{"formula": "the gas-phase dissociative electron attachment e⁻ + GeMeF2 → GeF2⁻ + CH3", "xc": "PBE0-D3(BJ)//ωB97X-D3(BJ)", "remark": "not checked against measurements", "thermodynamic energy threshold E_thr at 0 K [eV]": 0.26}